DFT results

| Compound | Symmetry | Functional | Remark | Highest-frequency Γ mode without LO–TO splitting [cm⁻¹] |
|---|---|---|---|---|
| trigonal lanthanum yttrium oxide | P3m1 | SevenNet-l3i5 (machine-learned potential) | without LO-TO splitting | 475 |